{"compound": "monoclinic HfTaSe2Te2", "space_group": "Pm", "method": "DFT (LDA)", "density of states within about 0.2 eV of the Fermi energy [states/eV per atom]": 0.461}
{"compound": "Ga3SbS4", "space_group": "I4/mmm", "method": "DFT-PBE", "remark": "doubtful", "density of states within about 0.2 eV of the Fermi energy [states/eV per atom]": 0.478}
{"compound": "hexagonal close-packed Zn", "system": "(0001) facet, 16.2 Å film", "method": "DFT-PBE", "density of states within about 0.2 eV of the Fermi energy [states/eV per atom]": 0.203}
{"compound": "monoclinic TaSnSe4", "space_group": "P2/m", "system": "two-dimensional (2D) nanosheet, 2 layers", "method": "optB88-vdW", "density of states within about 0.2 eV of the Fermi energy [states/eV per atom]": 0.413}